- H-covered GaN(0001), neutral As atom on N's site, H on three top atoms in four, 1.05 nm² cell: r²SCAN+rVV10 Bader charge of As in the second atomic layer -0.86 e, sixth-layer As Bader charge -1.02 e
- Ce-alloyed polar Pca2₁ ZrO₂ with Ce on 12.5% of cation sites, (001) thin film, in-plane biaxial strain +2%, one Zr₂₈Ce₄O₆₄ quasirandom supercell, homogeneous ferroelectric switching along the polar/spacer layer-exchange path: HSE06 on r²SCAN+rVV10 geometries (remark: not checked against measurements; the path passes a structure below both polar states; may be too low, as this method's own top may lie elsewhere) ferroelectric switching barrier 4.3 meV per formula unit
- TiAlN₂ in I4₁/amd, carbon trapped by the nitrogen vacancy, C in V_N (3 Al, 3 Ti nearby), solution energy with vacancy formation, C from CH₄, H₂ released, μ_N = elemental N: DFT (r2SCAN) (remark: not checked against measurements) dissolution energy neglecting zero-point vibrations 3.45 eV, dissolution energy including zero-point vibrational energy 2.91 eV
- clean Co(0001) surface, band of the antisymmetric Hf-Cl stretch of Cl bonded to Hf (one mode per cell) at the reacting site after the step HfCl4 → HfCl3* + Cl*, in-plane cell area of 0.8 nm²: r²SCAN+rVV10 (remark: the product may have lower forms) average length of the bonds undergoing the stretching vibration 2.354 angstrom, longitudinal Cartesian force constant between the bonded atoms 11.9 eV/Å²
- monoclinic hafnium(IV) oxide, V(O)-Si(Hf) pair, 3-fold Hf-coordinated O site, mean distance 2.08 Å, total magnetic moment 0 μB for q = 0 and 1 μB for q = -1: hybrid DFT (HSE06) (remark: such values missed their lab check) relaxation energy in charge state 0, from the equilibrium geometry of charge state -1 1.19 eV
- cubic diamond (carbon), Niᵢ, net charge +1, 1 unpaired e⁻, 1E20 defects/cc, free-carrier scattering omitted: r²SCAN + T-matrix and Boltzmann transport (remark: this method missed its lab check on dopants that give free carriers; leaves out scattering by the defect's spin or reorientation; rough, as its electronic state depends on the k-points; rough, as an atom is too loosely held to be harmonic) ⟨τ_ph-def⁻¹⟩ at 4 THz 57 ns⁻¹, ⟨τ_ph-def⁻¹⟩ at 6 THz 250 ns⁻¹, ⟨τ_ph-def⁻¹⟩ at 8 THz 130 ns⁻¹, ⟨τ_ph-def⁻¹⟩ at 12 THz 230 ns⁻¹, ⟨τ_ph-def⁻¹⟩ at 16 THz 210 ns⁻¹, ⟨τ_ph-def⁻¹⟩ at 24 THz 190 ns⁻¹
- amorphous Ga2O3, O atom (bonded to 3 Ga; 3.17 Å from the defect) at an O vacancy (charge 0; the missing O was bonded to 3 Ga; nearest metals Ga at 1.4 Å, Ga at 1.7 Å, Ga at 2.5 Å, Ga at 3.3 Å and Ga at 3.4 Å): DFT (r2SCAN) (remark: not checked against measurements; a learned potential made the glass; with the core hole its sign may differ) O 1s binding energy shift in the initial-state approximation, relative to the O mean in the pristine film -0.27 eV, defect-induced initial-state shift in the O 1s binding energy of the same atom -0.14 eV
- amorphous indium gallium zinc oxide with an atomic ratio of In:Ga:Zn = 2:1:3, O atom (bonded to 1 In, 1 Ga and 1 Zn; 2.95 Å from the defect) at an O vacancy holding one H (charge -1; as H on metal; the missing O was bonded to 2 In, 1 Ga and 1 Zn; nearest metals In at 2.0 Å, In at 2.2 Å, Zn at 2.5 Å, Ga at 3.0 Å and Zn at 3.1 Å): DFT (r2SCAN) (remark: such values missed their lab check; a learned potential made the glass; metals trap two of the electrons, and in HSE06 such forms are almost never as stable as charge +1) NQCC C_Q for ¹⁷O 5.43 MHz, η_Q 0.45
- gas-phase proton-transfer reaction HfCl₃F + HCl → HfCl₄ + HF: ωB97M-V//ωB97X-D3(BJ) κ_Eckart (highest TS, 100 °C) 1.1, κ_Eckart (highest TS, 200 °C) 1, κ_Eckart (highest TS, 300 °C) 1, κ_Eckart (highest TS, 400 °C) 1
- rutile GeO2 in P42/mnm, interstitial Pd: DFT (r2SCAN) Bader charge of the Pd atom in charge state +4 1.44 e, Bader charge of the Pd atom in charge state +3 1.19 e, Bader charge of the Pd atom in charge state +2 0.84 e, Bader charge of the Pd atom in charge state +1 0.53 e, Bader charge of the Pd atom in charge state 0 0.21 e
- Fe(110) slab with an adatom, reaction FeCl2(py)* → FeCl2(py)(g) (py = pyridine) at the added Fe atom (originally bonded to 4 Fe), surface area of 1.44 nm² per cell: rev-vdW-DF2//r²SCAN+rVV10 (remark: not checked against measurements; a state may be metastable) ΔE_des of the etch product 5.06 eV
- gas-phase ligand exchange Rh(acac)(cod) + AlCl3 → Rh(cod)Cl + Al(acac)Cl2, acac: acetylacetonate, cod: 1,5-cyclooctadiene: r²SCAN-D4//ωB97X-D3(BJ) (remark: not checked against measurements; a lower saddle may exist; a far lower saddle may exist) ΔH_TS (298 K, singlet, step 2 of 2, vs. separated reactants) -141.4 kJ mol⁻¹